First-principles data

monoclinic HfO2 (P21/c), Si on Hf's site next to interstitial Cu, in its lowest form at each charge by HSE06 hybrid DFT (remark: not checked against measurements) -> change in formation energy at a hydrostatic volume change of -1.5% (charge +1, Fermi level at the valence band top) -27 meV, change in formation energy at a hydrostatic volume change of +1.5% (charge +1, Fermi level at the valence band top) 11 meV, change in formation energy at -2% biaxial strain in the (001) plane (charge +1, Fermi level at the valence band top) -433 meV, change in formation energy at +2% biaxial strain in the (001) plane (charge +1, Fermi level at the valence band top) 294 meV, change in formation energy at -1% strain under uniaxial stress along [100] (charge +1, Fermi level at the valence band top) -86 meV, change in formation energy at +1% strain under uniaxial stress along [100] (charge +1, Fermi level at the valence band top) 87 meV
diamond cubic Si (Fd-3m), vacancy of Si next to interstitial F, in its lowest form at each charge by HSE06 hybrid DFT -> change in formation energy at a hydrostatic volume change of -1.5% (charge +1, Fermi level at the valence band top) -34 meV, change in formation energy at +2% biaxial strain in the (001) plane in the most favourable orientation (charge +1, Fermi level at the valence band top) 44 meV
C54 TiSi<sub>2</sub> (Fddd), point defect V<sub>Si</sub> by DFT (PBEsol) (remark: not checked against measurements) -> change in formation energy at a hydrostatic volume change of -1.5% -18 meV, change in formation energy at a hydrostatic volume change of +1.5% 12 meV, change in formation energy at -2% biaxial strain in the (001) plane -96 meV, change in formation energy at +2% biaxial strain in the (001) plane 7 meV, change in formation energy at -1% strain under uniaxial stress along [100] -7 meV, change in formation energy at +1% strain under uniaxial stress along [100] -7 meV
cuprite (Cu<sub>2</sub>O), V<sub>Cu</sub>-V<sub>Cu</sub>, in its lowest form at each charge by HSE06 hybrid DFT (remark: the supercell may bias an open shell's anisotropy; not checked against measurements) -> change in formation energy at a hydrostatic volume change of -1.5% (charge 0) -176 meV, change in formation energy at a hydrostatic volume change of +1.5% (charge 0) 114 meV, change in formation energy at -2% biaxial strain in the (001) plane in the most favourable orientation (charge 0) -97 meV, change in formation energy at +2% biaxial strain in the (001) plane in the most favourable orientation (charge 0) 24 meV, change in formation energy at -1% strain under uniaxial stress along [110] in the most favourable orientation (charge 0) -29 meV, change in formation energy at +1% strain under uniaxial stress along [110] in the most favourable orientation (charge 0) 0 meV
periclase (MgO), point defect Al<sub>Mg</sub>, in its lowest form at each charge by HSE06 hybrid DFT (remark: not checked against measurements) -> change in formation energy at a hydrostatic volume change of -1.5% (charge +1, Fermi level at the valence band top) -53 meV, change in formation energy at a hydrostatic volume change of +1.5% (charge +1, Fermi level at the valence band top) 52 meV, change in formation energy at -2% biaxial strain in the (001) plane (charge +1, Fermi level at the valence band top) -59 meV, change in formation energy at +2% biaxial strain in the (001) plane (charge +1, Fermi level at the valence band top) 110 meV, change in formation energy at -1% strain under uniaxial stress along [110] (charge +1, Fermi level at the valence band top) 9 meV, change in formation energy at +1% strain under uniaxial stress along [110] (charge +1, Fermi level at the valence band top) 68 meV
InGaZnO4 (P2/m), vacancy of Ga next to a vacancy of O, with its cations ordered, in its lowest form at each charge by HSE06 hybrid DFT (remark: the supercell may bias an open shell's anisotropy; not checked against measurements) -> change in formation energy at a hydrostatic volume change of -1.5% (charge 0) 56 meV, change in formation energy at a hydrostatic volume change of +1.5% (charge 0) -87 meV, change in formation energy at -2% biaxial strain in the (001) plane (charge 0) 167 meV, change in formation energy at +2% biaxial strain in the (001) plane (charge 0) -235 meV, change in formation energy at -1% strain under uniaxial stress along [100] (charge 0) 16 meV, change in formation energy at +1% strain under uniaxial stress along [100] (charge 0) -22 meV
cubic In<sub>2</sub>O<sub>3</sub>, point defect O<sub>i</sub>, in its lowest form at each charge by HSE06 hybrid DFT (remark: the supercell may bias an open shell's anisotropy; not checked against measurements) -> change in formation energy at a hydrostatic volume change of -1.5% (charge +1, Fermi level at the valence band top) 159 meV, change in formation energy at a hydrostatic volume change of +1.5% (charge +1, Fermi level at the valence band top) -155 meV, change in formation energy at -2% biaxial strain in the (001) plane in the most favourable orientation (charge +1, Fermi level at the valence band top) 170 meV, change in formation energy at +2% biaxial strain in the (001) plane in the most favourable orientation (charge +1, Fermi level at the valence band top) -226 meV, change in formation energy at -1% strain under uniaxial stress along [110] in the most favourable orientation (charge +1, Fermi level at the valence band top) 14 meV, change in formation energy at +1% strain under uniaxial stress along [110] in the most favourable orientation (charge +1, Fermi level at the valence band top) -72 meV
beta-Ga<sub>2</sub>O<sub>3</sub>, N<sub>O</sub>-F<sub>O</sub>, in its lowest form at each charge by HSE06 hybrid DFT (remark: the supercell may bias an open shell's anisotropy; not checked against measurements) -> change in formation energy at a hydrostatic volume change of -1.5% (charge +1, Fermi level at the valence band top) 63 meV, change in formation energy at a hydrostatic volume change of +1.5% (charge +1, Fermi level at the valence band top) -65 meV, change in formation energy at -2% biaxial strain in the (001) plane (charge +1, Fermi level at the valence band top) 158 meV, change in formation energy at +2% biaxial strain in the (001) plane (charge +1, Fermi level at the valence band top) -84 meV, change in formation energy at -1% strain under uniaxial stress along [100] (charge +1, Fermi level at the valence band top) 1 meV, change in formation energy at +1% strain under uniaxial stress along [100] (charge +1, Fermi level at the valence band top) 0 meV
sapphire (Al<sub>2</sub>O<sub>3</sub>), point defect Hf<sub>Al</sub>, in its lowest form at each charge by HSE06 hybrid DFT (remark: not checked against measurements) -> change in formation energy at a hydrostatic volume change of -1.5% (charge +1, Fermi level at the valence band top) 251 meV, change in formation energy at a hydrostatic volume change of +1.5% (charge +1, Fermi level at the valence band top) -243 meV, change in formation energy at -2% biaxial strain in the (001) plane (charge +1, Fermi level at the valence band top) 652 meV, change in formation energy at +2% biaxial strain in the (001) plane (charge +1, Fermi level at the valence band top) -394 meV, change in formation energy at -1% strain under uniaxial stress along [100] (charge +1, Fermi level at the valence band top) 111 meV, change in formation energy at +1% strain under uniaxial stress along [100] (charge +1, Fermi level at the valence band top) -72 meV
rutile SnO<sub>2</sub> (P4<sub>2</sub>/mnm), point defect Mn<sub>Sn</sub>, in its lowest form at each charge by HSE06 hybrid DFT (remark: the supercell may bias an open shell's anisotropy; not checked against measurements) -> change in formation energy at a hydrostatic volume change of -1.5% (charge +1, Fermi level at the valence band top) -147 meV, change in formation energy at a hydrostatic volume change of +1.5% (charge +1, Fermi level at the valence band top) 136 meV, change in formation energy at -2% biaxial strain in the (001) plane (charge +1, Fermi level at the valence band top) -237 meV, change in formation energy at +2% biaxial strain in the (001) plane (charge +1, Fermi level at the valence band top) 176 meV, change in formation energy at -1% strain under uniaxial stress along [100] (charge +1, Fermi level at the valence band top) -25 meV, change in formation energy at +1% strain under uniaxial stress along [100] (charge +1, Fermi level at the valence band top) 19 meV
NiSi<sub>2</sub> (Fm-3m), point defect Re<sub>Ni</sub> by DFT (PBEsol) (remark: not checked against measurements) -> change in formation energy at a hydrostatic volume change of -1.5% 76 meV, change in formation energy at a hydrostatic volume change of +1.5% -69 meV, change in formation energy at -2% biaxial strain in the (001) plane 124 meV, change in formation energy at +2% biaxial strain in the (001) plane -5 meV, change in formation energy at -1% strain under uniaxial stress along [100] 14 meV, change in formation energy at +1% strain under uniaxial stress along [100] -2 meV
beta-Si<sub>3</sub>N<sub>4</sub>, point defect Pt<sub>Si</sub>, in its lowest form at each charge by HSE06 hybrid DFT (remark: the supercell may bias an open shell's anisotropy; not checked against measurements) -> change in formation energy at a hydrostatic volume change of -1.5% (charge +1, Fermi level at the valence band top) 135 meV, change in formation energy at a hydrostatic volume change of +1.5% (charge +1, Fermi level at the valence band top) -139 meV, change in formation energy at -2% biaxial strain in the (001) plane (charge +1, Fermi level at the valence band top) 251 meV, change in formation energy at +2% biaxial strain in the (001) plane (charge +1, Fermi level at the valence band top) -331 meV, change in formation energy at -1% strain under uniaxial stress along [100] in the most favourable orientation (charge +1, Fermi level at the valence band top) -48 meV, change in formation energy at +1% strain under uniaxial stress along [100] in the most favourable orientation (charge +1, Fermi level at the valence band top) -167 meV
wurtzite GaN (P63mc), Li on Ga's site next to O on N's site, in its lowest form at each charge by HSE06 hybrid DFT (remark: not checked against measurements) -> change in formation energy at a hydrostatic volume change of -1.5% (charge 0) 28 meV, change in formation energy at a hydrostatic volume change of +1.5% (charge 0) -38 meV, change in formation energy at -2% biaxial strain in the (001) plane (charge 0) 111 meV, change in formation energy at +2% biaxial strain in the (001) plane (charge 0) -170 meV, change in formation energy at -1% strain under uniaxial stress along [100] in the most favourable orientation (charge 0) 19 meV, change in formation energy at +1% strain under uniaxial stress along [100] in the most favourable orientation (charge 0) -28 meV
4H-SiC, point defect Ca<sub>Si</sub>, in its lowest form at each charge by HSE06 hybrid DFT (remark: the spin is unsure; not checked against measurements) -> change in formation energy at a hydrostatic volume change of -1.5% (charge 0) 294 meV, change in formation energy at a hydrostatic volume change of +1.5% (charge 0) -290 meV, change in formation energy at -2% biaxial strain in the (001) plane (charge 0) 752 meV, change in formation energy at +2% biaxial strain in the (001) plane (charge 0) -780 meV, change in formation energy at -1% strain under uniaxial stress along [100] in the most favourable orientation (charge 0) 144 meV, change in formation energy at +1% strain under uniaxial stress along [100] in the most favourable orientation (charge 0) -160 meV
L12 Al<sub>3</sub>Sc, point defect Li<sub>Sc</sub> by DFT (PBEsol) (remark: not checked against measurements) -> change in formation energy at a hydrostatic volume change of -1.5% -19 meV, change in formation energy at a hydrostatic volume change of +1.5% 16 meV, change in formation energy at -2% biaxial strain in the (001) plane -55 meV, change in formation energy at +2% biaxial strain in the (001) plane 20 meV, change in formation energy at -1% strain under uniaxial stress along [100] -9 meV, change in formation energy at +1% strain under uniaxial stress along [100] 5 meV
3C-GaP, point defect In<sub>Ga</sub>, in its lowest form at each charge by HSE06 hybrid DFT (remark: not checked against measurements) -> change in formation energy at a hydrostatic volume change of -1.5% (charge 0) 81 meV, change in formation energy at a hydrostatic volume change of +1.5% (charge 0) -78 meV, change in formation energy at -2% biaxial strain in the (001) plane (charge 0) 121 meV, change in formation energy at +2% biaxial strain in the (001) plane (charge 0) -120 meV, change in formation energy at -1% strain under uniaxial stress along [110] (charge 0) 29 meV, change in formation energy at +1% strain under uniaxial stress along [110] (charge 0) -30 meV
theta-CuAl<sub>2</sub> (I4/mcm), point defect S<sub>Cu</sub> by DFT (PBEsol) (remark: not checked against measurements) -> change in formation energy at a hydrostatic volume change of -1.5% 74 meV, change in formation energy at a hydrostatic volume change of +1.5% -77 meV, change in formation energy at -2% biaxial strain in the (001) plane 1 meV, change in formation energy at -1% strain under uniaxial stress along [100] in the most favourable orientation -3 meV, change in formation energy at +1% strain under uniaxial stress along [100] in the most favourable orientation -10 meV
zinc-blende Si<sub>0.5</sub>Ge<sub>0.5</sub>, point defect Ru<sub>Si</sub>, an ordered alloy, in its lowest form at each charge by HSE06 hybrid DFT (remark: the same atoms are lower as another defect; a charge isn't stable at this strain; not checked against measurements) -> change in formation energy at a hydrostatic volume change of -1.5% (charge -1, Fermi level at the valence band top) -3 meV, change in formation energy at -2% biaxial strain in the (001) plane in the most favourable orientation (charge -1, Fermi level at the valence band top) -216 meV, change in formation energy at +2% biaxial strain in the (001) plane in the most favourable orientation (charge -1, Fermi level at the valence band top) -253 meV
B2 RuAl (Pm-3m), point defect Cr<sub>Ru</sub> by DFT (PBEsol) (remark: not checked against measurements) -> change in formation energy at a hydrostatic volume change of -1.5% 19 meV, change in formation energy at a hydrostatic volume change of +1.5% -22 meV, change in formation energy at -2% biaxial strain in the (001) plane 5 meV, change in formation energy at +2% biaxial strain in the (001) plane -46 meV, change in formation energy at -1% strain under uniaxial stress along [100] 3 meV, change in formation energy at +1% strain under uniaxial stress along [100] -7 meV
C (Fd-3m), interstitial C next to interstitial C, in its lowest form at each charge by HSE06 hybrid DFT -> change in formation energy at a hydrostatic volume change of -1.5% (charge 0) 843 meV, change in formation energy at a hydrostatic volume change of +1.5% (charge 0) -820 meV, change in formation energy at -2% biaxial strain in the (001) plane in the most favourable orientation (charge 0) 1301 meV, change in formation energy at +2% biaxial strain in the (001) plane in the most favourable orientation (charge 0) -2260 meV, change in formation energy at -1% strain under uniaxial stress along [110] in the most favourable orientation (charge 0) 138 meV, change in formation energy at +1% strain under uniaxial stress along [110] in the most favourable orientation (charge 0) -628 meV
MnP-type NiSi, point defect Zr<sub>Ni</sub> by DFT (PBEsol) (remark: not checked against measurements) -> change in formation energy at a hydrostatic volume change of -1.5% 267 meV, change in formation energy at a hydrostatic volume change of +1.5% -259 meV, change in formation energy at -2% biaxial strain in the (001) plane 269 meV, change in formation energy at +2% biaxial strain in the (001) plane -328 meV, change in formation energy at -1% strain under uniaxial stress along [100] 53 meV, change in formation energy at +1% strain under uniaxial stress along [100] -54 meV
diamond-cubic Ge (Fd-3m), C on Ge's site next to interstitial F, in its lowest form at each charge by HSE06 hybrid DFT -> change in formation energy at a hydrostatic volume change of -1.5% (charge +1, Fermi level at the valence band top) -72 meV, change in formation energy at a hydrostatic volume change of +1.5% (charge +1, Fermi level at the valence band top) 68 meV, change in formation energy at -2% biaxial strain in the (001) plane in the most favourable orientation (charge +1, Fermi level at the valence band top) -61 meV, change in formation energy at +2% biaxial strain in the (001) plane in the most favourable orientation (charge +1, Fermi level at the valence band top) 245 meV, change in formation energy at -1% strain under uniaxial stress along [110] in the most favourable orientation (charge +1, Fermi level at the valence band top) -4 meV, change in formation energy at +1% strain under uniaxial stress along [110] in the most favourable orientation (charge +1, Fermi level at the valence band top) 19 meV
wurtzite AlN (P6<sub>3</sub>mc), point defect Ge<sub>N</sub>, in its lowest form at each charge by HSE06 hybrid DFT (remark: not checked against measurements) -> change in formation energy at a hydrostatic volume change of -1.5% (charge 0) 370 meV, change in formation energy at a hydrostatic volume change of +1.5% (charge 0) -363 meV, change in formation energy at -2% biaxial strain in the (001) plane (charge 0) 627 meV, change in formation energy at +2% biaxial strain in the (001) plane (charge 0) -828 meV, change in formation energy at -1% strain under uniaxial stress along [100] in the most favourable orientation (charge 0) 60 meV, change in formation energy at +1% strain under uniaxial stress along [100] in the most favourable orientation (charge 0) -161 meV
wurtzite ZnO (P6<sub>3</sub>mc), H<sub>i</sub>-V<sub>Zn</sub>, in its lowest form at each charge by HSE06 hybrid DFT (remark: not checked against measurements) -> change in formation energy at a hydrostatic volume change of -1.5% (charge -1, Fermi level at the valence band top) -10 meV, change in formation energy at a hydrostatic volume change of +1.5% (charge -1, Fermi level at the valence band top) -11 meV, change in formation energy at -2% biaxial strain in the (001) plane (charge -1, Fermi level at the valence band top) -74 meV, change in formation energy at +2% biaxial strain in the (001) plane (charge -1, Fermi level at the valence band top) -23 meV, change in formation energy at -1% strain under uniaxial stress along [100] in the most favourable orientation (charge -1, Fermi level at the valence band top) -27 meV, change in formation energy at +1% strain under uniaxial stress along [100] in the most favourable orientation (charge -1, Fermi level at the valence band top) -22 meV
alpha-quartz SiO2 (P3221), Sb on Si's site, in its lowest form at each charge by HSE06 hybrid DFT (remark: not checked against measurements) -> change in formation energy at a hydrostatic volume change of -1.5% (charge +1, Fermi level at the valence band top) 6 meV, change in formation energy at a hydrostatic volume change of +1.5% (charge +1, Fermi level at the valence band top) 0 meV, change in formation energy at -2% biaxial strain in the (001) plane (charge +1, Fermi level at the valence band top) -2 meV, change in formation energy at +2% biaxial strain in the (001) plane (charge +1, Fermi level at the valence band top) 29 meV, change in formation energy at -1% strain under uniaxial stress along [100] in the most favourable orientation (charge +1, Fermi level at the valence band top) -20 meV, change in formation energy at +1% strain under uniaxial stress along [100] in the most favourable orientation (charge +1, Fermi level at the valence band top) 4 meV
Ta (Im-3m), Sc on Ta's site by DFT (PBEsol) (remark: this method missed its lab check) -> change in formation energy at a hydrostatic volume change of -1.5% 58 meV, change in formation energy at a hydrostatic volume change of +1.5% -62 meV, change in formation energy at -2% biaxial strain in the (110) plane 57 meV, change in formation energy at +2% biaxial strain in the (110) plane -93 meV, change in formation energy at -1% strain under uniaxial stress along [100] 9 meV, change in formation energy at +1% strain under uniaxial stress along [100] -12 meV
fcc Ir (Fm-3m), point defect Cu<sub>Ir</sub> by DFT (PBEsol) (remark: this method missed its lab check) -> change in formation energy at a hydrostatic volume change of -1.5% -74 meV, change in formation energy at a hydrostatic volume change of +1.5% 63 meV, change in formation energy at -2% biaxial strain in the (111) plane -195 meV, change in formation energy at +2% biaxial strain in the (111) plane 84 meV, change in formation energy at -1% strain under uniaxial stress along [100] -25 meV, change in formation energy at +1% strain under uniaxial stress along [100] 15 meV
Ag (Fm-3m), point defect Rh<sub>Ag</sub> by DFT (PBEsol) (remark: this method missed its lab check) -> change in formation energy at a hydrostatic volume change of -1.5% -42 meV, change in formation energy at a hydrostatic volume change of +1.5% 42 meV, change in formation energy at -2% biaxial strain in the (111) plane -29 meV, change in formation energy at +2% biaxial strain in the (111) plane 101 meV, change in formation energy at -1% strain under uniaxial stress along [100] -2 meV, change in formation energy at +1% strain under uniaxial stress along [100] 6 meV
rutile GeO<sub>2</sub> (P4<sub>2</sub>/mnm), H<sub>i</sub>-Al<sub>Ge</sub>, in its lowest form at each charge by HSE06 hybrid DFT (remark: not checked against measurements) -> change in formation energy at a hydrostatic volume change of -1.5% (charge 0) 47 meV, change in formation energy at a hydrostatic volume change of +1.5% (charge 0) -48 meV, change in formation energy at -2% biaxial strain in the (001) plane (charge 0) 117 meV, change in formation energy at +2% biaxial strain in the (001) plane (charge 0) -128 meV, change in formation energy at -1% strain under uniaxial stress along [100] in the most favourable orientation (charge 0) -19 meV, change in formation energy at +1% strain under uniaxial stress along [100] in the most favourable orientation (charge 0) -50 meV
monoclinic ZrO2 (P21/c), Sn on Zr's site, in its lowest form at each charge by HSE06 hybrid DFT (remark: the supercell may bias an open shell's anisotropy; not checked against measurements) -> change in formation energy at a hydrostatic volume change of -1.5% (charge +1, Fermi level at the valence band top) 13 meV, change in formation energy at a hydrostatic volume change of +1.5% (charge +1, Fermi level at the valence band top) -30 meV, change in formation energy at -2% biaxial strain in the (001) plane (charge +1, Fermi level at the valence band top) -121 meV, change in formation energy at +2% biaxial strain in the (001) plane (charge +1, Fermi level at the valence band top) 20 meV, change in formation energy at -1% strain under uniaxial stress along [100] (charge +1, Fermi level at the valence band top) -8 meV, change in formation energy at +1% strain under uniaxial stress along [100] (charge +1, Fermi level at the valence band top) 3 meV
Si2N2O (Cmc21), vacancy of O, in its lowest form at each charge by HSE06 hybrid DFT (remark: not checked against measurements) -> change in formation energy at a hydrostatic volume change of -1.5% (charge 0) -122 meV, change in formation energy at a hydrostatic volume change of +1.5% (charge 0) 122 meV, change in formation energy at -2% biaxial strain in the (001) plane (charge 0) -453 meV, change in formation energy at +2% biaxial strain in the (001) plane (charge 0) 403 meV, change in formation energy at -1% strain under uniaxial stress along [100] (charge 0) -166 meV, change in formation energy at +1% strain under uniaxial stress along [100] (charge 0) 154 meV
cubic Sc<sub>2</sub>O<sub>3</sub>, point defect Mg<sub>Sc</sub>, in its lowest form at each charge by HSE06 hybrid DFT (remark: not checked against measurements) -> change in formation energy at a hydrostatic volume change of -1.5% (charge -1, Fermi level at the valence band top) -16 meV, change in formation energy at a hydrostatic volume change of +1.5% (charge -1, Fermi level at the valence band top) 10 meV, change in formation energy at -2% biaxial strain in the (001) plane in the most favourable orientation (charge -1, Fermi level at the valence band top) -102 meV, change in formation energy at +2% biaxial strain in the (001) plane in the most favourable orientation (charge -1, Fermi level at the valence band top) -89 meV, change in formation energy at -1% strain under uniaxial stress along [110] in the most favourable orientation (charge -1, Fermi level at the valence band top) -25 meV, change in formation energy at +1% strain under uniaxial stress along [110] in the most favourable orientation (charge -1, Fermi level at the valence band top) -20 meV